Compound  Symmetry  Method  Remark  Result
PrBi2O4Cl  P4/mmm  r2SCAN + SOC  -  undoped conductivity over relaxation time (a, 900 K) 0.00075 ×10¹⁸ per Ω m s; undoped conductivity over relaxation time (c, 900 K) 0.00032 ×10¹⁸ per Ω m s
CaP2  P21/c, monoclinic  r2SCAN + SOC  The undoped crystal's own electrons and holes change the coefficient by 10 μV/K or more up to 10¹⁸ per cm³ at 900 K, and the second set's often at heavier doping and lower temperature too. Those values hang on the gap, and on giving electrons and holes the same relaxation time. r2SCAN usually makes a gap too narrow. HSE06 gives these bands a gap of 1.52 eV  undoped conductivity over relaxation time (best conducting, 600 K) 0.00028 ×10¹⁸ per Ω m s; undoped conductivity over relaxation time (best conducting, 900 K) 0.016 ×10¹⁸ per Ω m s; undoped conductivity over relaxation time (second, 600 K) 0.00015 ×10¹⁸ per Ω m s; undoped conductivity over relaxation time (second, 900 K) 0.0084 ×10¹⁸ per Ω m s; undoped conductivity over relaxation time (third, 600 K) 0.00010 ×10¹⁸ per Ω m s; undoped conductivity over relaxation time (third, 900 K) 0.0067 ×10¹⁸ per Ω m s
BaTe3  P-421m, tetragonal  r2SCAN + SOC  The undoped crystal's own electrons and holes change the coefficient by 10 μV/K or more up to 10¹⁹ per cm³ at 900 K, and the second set's often at heavier doping and lower temperature too. Those values hang on the gap, and on giving electrons and holes the same relaxation time. r2SCAN usually makes a gap too narrow. HSE06 gives these bands a gap of 1.38 eV  undoped conductivity over relaxation time (600 K) 0.00064 ×10¹⁸ per Ω m s; undoped conductivity over relaxation time (900 K) 0.029 ×10¹⁸ per Ω m s
RuPS  P21/c, monoclinic  HSE06 + SOC  -  undoped conductivity over relaxation time (best conducting, 600 K) 0.00011 ×10¹⁸ per Ω m s; undoped conductivity over relaxation time (best conducting, 900 K) 0.010 ×10¹⁸ per Ω m s; undoped conductivity over relaxation time (second, 600 K) 4e-05 ×10¹⁸ per Ω m s; undoped conductivity over relaxation time (second, 900 K) 0.0043 ×10¹⁸ per Ω m s; undoped conductivity over relaxation time (third, 600 K) 3.5e-05 ×10¹⁸ per Ω m s; undoped conductivity over relaxation time (third, 900 K) 0.0042 ×10¹⁸ per Ω m s